Calculated properties

PET-OMat-S (machine-learned potential) run on SbSeBr (P3m1), P3m1 order with 38% unlike pairs (remark: doubtful: it includes the strain energy of another functional's geometry) finished: ΔE relative to the P63mc configuration = 1.645 meV atom⁻¹
DFT-r2SCAN run on Ga4SbAs3 (Pm, #6) finished: ΔE relative to the P63mc configuration = 6.244 meV atom⁻¹
PBEsol+D3 run on Ga2TeSe (P-3m1, #164), P-3m1 site ordering, fraction of unlike pairs = 0% (remark: doubtful: it includes the strain energy of another functional's geometry) finished: ΔE relative to the P63mc configuration = 5.902 meV atom⁻¹
vdW-DF3-opt1 run on TaTiPtAl3 (P-3m1, #164), P-3m1 site ordering, fraction of unlike pairs = 62% (remark: doubtful: it includes the strain energy of another functional's geometry) finished: ΔE relative to the P63mc configuration = -6.228 meV atom⁻¹
r²SCAN+D3(BJ) run on Ga2TeS (P3m1, #156), P3m1 site ordering, fraction of unlike pairs = 17% finished: ΔE relative to the P63mc configuration = -0.048 meV atom⁻¹
r²SCAN+rVV10 run on HfTiAsSb (P3m1, #156), P3m1 site ordering, fraction of unlike pairs = 38% (remark: doubtful: it includes the strain energy of another functional's geometry) finished: ΔE relative to the P63mc configuration = -111.3 meV atom⁻¹
r²SCAN+D4 run on GaAl2Sb3 (P3m1), P3m1 order with 33% unlike pairs finished: ΔE relative to the P63mc configuration = -0.049 meV atom⁻¹
OFR2 run on VCrGaC (P3m1, #156), P3m1 site ordering, fraction of unlike pairs = 33% (remark: doubtful: it includes the strain energy of another functional's geometry) finished: ΔE relative to the P63mc configuration = 1.159 meV atom⁻¹